{"compound": "CaRuO4", "space_group": "Pbcn", "method": "DFT-r2SCAN", "bulk modulus [GPa]": 86}